First-principles data

Crystal, Space group, Method, Remark, Result
F6 W1 Zn1, P312, DFT (PBEsol), -, shear modulus (Hill average) 23.61 GPa; Young's modulus (Hill average) 62.17 GPa; elastic constant C11 70.92 GPa; elastic constant C12 39.62 GPa; elastic constant C13 48.83 GPa; elastic constant C33 110.1 GPa
Cu2Au3Sn, C2/m, PET-OMAD-S (machine-learned potential), -, shear modulus (Hill average) 13.87 GPa; Young's modulus (Hill average) 40.00 GPa; highest zone-centre vibration of the computed cell 168.4 cm⁻¹; energy of mixing from Cu5Sn and Au5Sn in the C2/m structure -9.013 meV/atom; Poisson's ratio (Hill average) 0.442; longitudinal speed of sound in a polycrystal 3.048 km/s
ordered Mg0.5Hg0.5S, I-42d, PET-OMat-S (machine-learned potential), -, shear modulus (Hill average) 17.90 GPa; Young's modulus (Hill average) 48.22 GPa; elastic constant C11 65.09 GPa; elastic constant C12 45.61 GPa; elastic constant C13 45.75 GPa; elastic constant C33 68.13 GPa
CsRbAuBi, Ama2, DFT (PBEsol), -, shear modulus (Hill average) 4.84 GPa; Young's modulus (Hill average) 12.95 GPa; Poisson's ratio (Hill average) 0.339; longitudinal speed of sound in a polycrystal 1.759 km/s; transverse speed of sound in a polycrystal 0.868 km/s
Al1 Ga1 Hg1 S1 Se1 Te2, P1, SevenNet-l3i5+D3(BJ) (machine-learned potential), -, shear modulus (Hill average) 15.36 GPa; Young's modulus (Hill average) 40.16 GPa; highest zone-centre vibration of the computed cell 409.2 cm⁻¹; energy of mixing from HgGaAlS3Se and HgGaAlTe3Se in the P1 structure 11.48 meV/atom; Poisson's ratio (Hill average) 0.307; longitudinal speed of sound in a polycrystal 3.131 km/s
Cr2 Fe1 Mo1, Fm-3m, MACE-MPA-0 (machine-learned potential), not the ground state, shear modulus (Hill average) 97.58 GPa; Young's modulus (Hill average) 254.4 GPa; elastic constant C11 332.1 GPa; elastic constant C12 157.2 GPa; elastic constant C44 105.0 GPa; Poisson's ratio (Hill average) 0.303
Ag1 Cd1 Cu1 S1 Se3 Sn1, P1, PET-OMat-S (machine-learned potential), -, shear modulus (Hill average) 16.96 GPa; Young's modulus (Hill average) 45.67 GPa; highest zone-centre vibration of the computed cell 277.6 cm⁻¹; energy of mixing from AgCuCdSnSe4 and AgCuCdSnS4 in the I-4 structure 1.521 meV/atom; Poisson's ratio (Hill average) 0.346; longitudinal speed of sound in a polycrystal 3.674 km/s
Al2 Ba1 Ge2 O8, P-3, rigid-ion Morse (force field), -, shear modulus (Hill average) 33.61 GPa; Young's modulus (Hill average) 86.89 GPa; elastic constant C11 136.9 GPa; elastic constant C12 57.71 GPa; elastic constant C13 37.99 GPa; elastic constant C33 100.2 GPa
ordered MgGeP1.5Sb0.5, C2, PET-OMat-S+D3(BJ) (machine-learned potential), -, shear modulus (Hill average) 26.78 GPa; Young's modulus (Hill average) 70.00 GPa; Poisson's ratio (Hill average) 0.307; longitudinal speed of sound in a polycrystal 5.183 km/s; transverse speed of sound in a polycrystal 2.735 km/s; elastic Debye temperature 317.0 K
Al1 La1 Mg1 Pd2, I-4m2, PET-OMat-S (machine-learned potential), -, shear modulus (Hill average) 13.19 GPa; Young's modulus (Hill average) 37.50 GPa; elastic constant C11 89.03 GPa; elastic constant C12 73.06 GPa; elastic constant C13 72.98 GPa; elastic constant C33 103.0 GPa
Ga2 N4 Sn1 Zn1, Pmm2, DFT (PBEsol), -, shear modulus (Hill average) 79.78 GPa; Young's modulus (Hill average) 205.6 GPa; Poisson's ratio (Hill average) 0.288; longitudinal speed of sound in a polycrystal 6.499 km/s; transverse speed of sound in a polycrystal 3.545 km/s; elastic Debye temperature 508.4 K
Al1 Mg1 Y2, P4/mmm, PET-OMAD-S (machine-learned potential), -, shear modulus (Hill average) 25.29 GPa; Young's modulus (Hill average) 64.91 GPa; elastic constant C11 65.66 GPa; elastic constant C12 40.07 GPa; elastic constant C13 45.12 GPa; elastic constant C33 57.62 GPa
Ga1 O3 Sc1, R32, DFT (PBEsol), -, shear modulus (Hill average) 83.97 GPa; Young's modulus (Hill average) 221.1 GPa; elastic constant C11 338.6 GPa; elastic constant C12 162.0 GPa; elastic constant C13 131.8 GPa
Mg1 O2 Rb2, Ibam, BEEF-vdW, -, shear modulus (Hill average) 11.13 GPa; Young's modulus (Hill average) 29.88 GPa; Poisson's ratio (Hill average) 0.342; longitudinal speed of sound in a polycrystal 3.541 km/s; transverse speed of sound in a polycrystal 1.735 km/s
Al2 As3 Cd1 Ge1 Sb1, Cm, PET-OMat-S (machine-learned potential), -, shear modulus (Hill average) 29.33 GPa; Young's modulus (Hill average) 74.52 GPa; highest zone-centre vibration of the computed cell 327.8 cm⁻¹; Poisson's ratio (Hill average) 0.270; longitudinal speed of sound in a polycrystal 4.495 km/s; transverse speed of sound in a polycrystal 2.522 km/s
In1 N4 Sc2 Y1, I4/mmm, PET-OMAD-S (machine-learned potential), -, shear modulus (Hill average) 116.7 GPa; Young's modulus (Hill average) 288.6 GPa; elastic constant C11 333.0 GPa; elastic constant C12 91.00 GPa; elastic constant C13 114.9 GPa; elastic constant C33 337.9 GPa
Ti4InO2S, P-6m2, DFT (PBEsol), -, shear modulus (Hill average) 78.72 GPa; Young's modulus (Hill average) 202.2 GPa; elastic constant C11 235.5 GPa; elastic constant C12 98.36 GPa; elastic constant C13 120.5 GPa; elastic constant C33 265.7 GPa
In5 Ir4 Mg3, P-43m, PET-OMat-S (machine-learned potential), -, shear modulus (Hill average) 22.16 GPa; Young's modulus (Hill average) 61.53 GPa; elastic constant C11 126.4 GPa; elastic constant C12 74.84 GPa; elastic constant C44 20.02 GPa; Poisson's ratio (Hill average) 0.389
C8 La1, P6/mmm, MACE-MPA-0 (machine-learned potential), -, shear modulus (Hill average) 90.72 GPa; Young's modulus (Hill average) 238.1 GPa; elastic constant C11 604.3 GPa; elastic constant C12 114.9 GPa; elastic constant C13 44.74 GPa; elastic constant C33 364.0 GPa
Hf2 Rh1 Ru1, Fm-3m, PET-OMAD-S (machine-learned potential), -, shear modulus (Hill average) 49.85 GPa; Young's modulus (Hill average) 137.4 GPa; elastic constant C11 227.5 GPa; elastic constant C12 168.7 GPa; elastic constant C44 71.05 GPa; Poisson's ratio (Hill average) 0.378
Tl2SiCl6, Fm-3m, N12, -, shear modulus (Hill average) 2.94 GPa; Young's modulus (Hill average) 8.13 GPa; elastic constant C11 13.84 GPa; elastic constant C12 10.25 GPa; elastic constant C44 4.10 GPa
SrZnSb, P63/mmc, PET-OMAD-S (machine-learned potential), -, shear modulus (Hill average) 17.98 GPa; Young's modulus (Hill average) 47.22 GPa; elastic constant C11 67.86 GPa; elastic constant C12 43.70 GPa; elastic constant C13 26.55 GPa; elastic constant C33 56.65 GPa
HgZnSSe, R3m, DFT (PBEsol), -, shear modulus (Hill average) 21.24 GPa; Young's modulus (Hill average) 57.22 GPa; elastic constant C11 94.11 GPa; elastic constant C12 46.70 GPa; elastic constant C13 43.12 GPa
NiZnAs, F-43m, MACE-MPA-0 (machine-learned potential), -, shear modulus (Hill average) 29.20 GPa; Young's modulus (Hill average) 80.42 GPa; elastic constant C11 138.1 GPa; elastic constant C12 94.21 GPa; elastic constant C44 35.38 GPa; Poisson's ratio (Hill average) 0.377
ordered Hg0.25Cd0.75S0.5Te0.5, P3m1, MACE-MPA-0 (machine-learned potential), -, shear modulus (Hill average) 13.26 GPa; Young's modulus (Hill average) 35.72 GPa; elastic constant C11 56.76 GPa; elastic constant C12 31.21 GPa; elastic constant C13 27.06 GPa; elastic constant C33 65.37 GPa
Ca1 O6 Sc2 Sn1, R3, MACE-MPA-0 (machine-learned potential), -, shear modulus (Hill average) 68.75 GPa; Young's modulus (Hill average) 178.2 GPa; elastic constant C11 257.4 GPa; elastic constant C12 119.1 GPa; elastic constant C13 88.74 GPa; elastic constant C33 213.8 GPa
Ag1 Cu1 Ga2 Se4, I-42m, DFT (PBEsol), -, shear modulus (Hill average) 23.27 GPa; Young's modulus (Hill average) 62.40 GPa; elastic constant C11 83.57 GPa; elastic constant C12 54.86 GPa; elastic constant C13 56.26 GPa; elastic constant C33 87.01 GPa
Li2SiSe3, Cc, SevenNet-l3i5 (machine-learned potential), -, shear modulus (Hill average) 11.77 GPa; Young's modulus (Hill average) 30.84 GPa; Poisson's ratio (Hill average) 0.311; longitudinal speed of sound in a polycrystal 3.624 km/s; transverse speed of sound in a polycrystal 1.900 km/s; elastic Debye temperature 220.3 K
K1 Na1 O1, R3m, MACE-MPA-0 (machine-learned potential), -, shear modulus (Hill average) 16.05 GPa; Young's modulus (Hill average) 40.74 GPa; elastic constant C11 59.73 GPa; elastic constant C12 18.77 GPa; elastic constant C13 19.38 GPa; elastic constant C33 36.86 GPa
Cu1 Sn1 Ta6, Pm-3, SevenNet-0 (machine-learned potential), -, shear modulus (Hill average) 54.20 GPa; Young's modulus (Hill average) 149.3 GPa; elastic constant C11 281.2 GPa; elastic constant C12 162.6 GPa; elastic constant C44 51.05 GPa; Poisson's ratio (Hill average) 0.377
ordered Ca2BO3Br0.5Cl0.5, P3m1, MACE-MPA-0+D3(BJ) (machine-learned potential), -, shear modulus (Hill average) 22.76 GPa; Young's modulus (Hill average) 60.77 GPa; elastic constant C11 137.3 GPa; elastic constant C12 55.15 GPa; elastic constant C13 26.75 GPa; elastic constant C33 85.54 GPa
Mg1 Pb3 Se3 Te1, R3m, MACE-MPA-0 (machine-learned potential), -, shear modulus (Hill average) 5.66 GPa; Young's modulus (Hill average) 15.73 GPa; elastic constant C11 47.87 GPa; elastic constant C12 39.01 GPa; elastic constant C13 13.09 GPa; elastic constant C33 21.75 GPa